compound & symmetry & case & method & remark & result \\
\hline
YAgTi2O6 & No. 31 & - & DFT-PBEsol & - & density 5.829 g/cm³; mean distance to the nearest neighbour 1.981 Å; lattice constant a 7.589 Å; lattice constant b 5.531 Å; lattice constant c 5.273 Å; mean distance from Ag to its 3 nearest neighbours 2.335 Å \\
NbRu2Al & P4/mmm & (110) surface, 6.6 Å film & DFT-PBEsol & - & work function 4.53 eV \\
ScGa3O6 & R3 & - & DFT-PBEsol & - & formation energy -2.28 eV per atom \\
ordered YSc2Al0.5In0.5N4 & No. 2 & - & PW91 & - & mean electron effective mass 0.35 electron masses \\
W2SeTe3 & Pm & sheet, 2 layers & vdW-DF-cx & doubtful & density of states within about 0.2 eV of the Fermi level 0.173 states/eV per atom \\
AlBN2 (010) surface & No. 8 & slab thickness = 5.3 Å & DFT-PBEsol & - & ionization potential 5.11 eV \\
CsCl-type KCl & - & O dopant on a Cl site, substitution level 1/16 & DFT-r2SCAN & - & net spin moment of the cell 0.998 μB; largest spin moment on one atom 0.772 μB \\
Pb2SeTe & R-3m & (11-20) surface, 4.5 Å film & DFT-PBE & - & mean distance to the nearest neighbour 2.912 Å; distance between the film's outermost nuclei 2.421 Å; shortest distance between two atoms 2.860 Å \\
LaCuSbO & P4/nmm & - & DFT-PBE & - & density of states within about 0.2 eV of the Fermi level 0.323 states/eV per atom \\
ordered Ba0.5Sr0.5TiO3 & No. 99 & neutral vacancy on the Ti sublattice (site 1 of 2), 30-site supercell, all Δμ = 0 relative to the elemental phases & DFT-PBEsol & - & formation energy 14.89 eV \\
Ag & - & - & WC & - & density of states within about 0.2 eV of the Fermi level 0.275 states/eV per atom; mean Fermi velocity 13.87 10⁵ m/s \\
ordered MoS0.5Se1.5 & No. 10 & freestanding sheet, 1-layer-thick film & vdW-DF-cx & doubtful & electron affinity 3.83 eV \\